[HSE06] double perovskite WCoBa2O6: computed minimum direct band gap = 3.72 eV, mass density = 7.65 g/cm^3
[r2SCAN+D4] tetragonal ZrOS [P4/nmm]: mass density = 5.63 g/cm^3, energy relative to the most stable decomposition products = 20 meV/atom [expt.: ZrOS (phase not stated): density = 4.87 g/cm³]
[r2SCAN] CuMnTi2 [Fm-3m, cubic]: formation energy from the elements = -0.07 eV/atom
[r2SCAN] lead fluorosilicate [Fm-3m, cubic]: computed band-gap energy = 6.71 eV
[PBEsol] Li9Ge2 [C2/m, monoclinic]: volume = 15.3 Å³ per atom
[r2SCAN] MoK2O3S [C2/m, monoclinic]: formation energy from the elements = -2.00 eV/atom
[r2SCAN] Re2YB2 [Fddd, orthorhombic], non-spin-polarized: elastic shear modulus = 64 GPa, modulus of elasticity = 174 GPa
[r2SCAN+rVV10] RbMn2PO [I4mm]: largest local moment = 3.58 Bohr magnetons, spontaneous magnetization = 0.00 T, energetic preference for ferromagnetism over the lowest-lying alternative ordering = -555 meV per magnetic atom